DFT results

CHGNet 0.3.0 (machine-learned potential) gives AlGaSc2N4 [Cm] (biaxial ε∥ = -3%, (001) plane) a cell volume per atom of 10.1 Å3/atom.